FeNi2Al3 [P4/mmm, tetragonal] by DFT-PBEsol → E_f -0.59 eV/atom
MgRh4CoGa2 [P4/mmm, tetragonal] by MACE-MPA-0 (machine-learned potential) → V/N 14.0 A^3/atom
Au8In2SnPbSb4 [Cmmm] by AM05 (remark: doubtful: it includes the strain energy of another functional's geometry) → E_f -0.07 eV/atom
WHfS2Se2 [P3m1, trigonal] by r2SCAN+rVV10 → E_f -1.07 eV/atom
CaPt3Si2 [P6/mmm, hexagonal] by DFT-HSE06 → computed E_gap 0.00 eV
CsInVCl6 [P312, trigonal], spins up-down-up-down by DFT-PBEsol → avg. NN distance r_NN 2.552 Å
Hf3Zr3VBi2 [P-62m, hexagonal] by r2SCAN+SOC → V/N 22.3 A^3/atom
Sr2AgHgBi2 [P3m1, trigonal], +0.75% biaxial strain in the (0001) plane by MACE-MPA-0 (machine-learned potential) → elastic strain energy 0.459 meV atom⁻¹, direction-averaged in-plane stress σ_ip (positive for tension) 0.291 GPa
SnGe2SiSe8 [P-4] by PBE0-1/3 → computed E_gap 3.54 eV
V6WSi [Pm-3, cubic] by BEEF-vdW → V/N 13.7 A^3/atom
SrNi4O8 [R-3m, rhombohedral] by DFT-PBEsol → V/N 12.5 A^3/atom
CuHg2GaSe3S [Cm, monoclinic], Cm order with 50% unlike pairs by M06-SX → computed E_gap 0.73 eV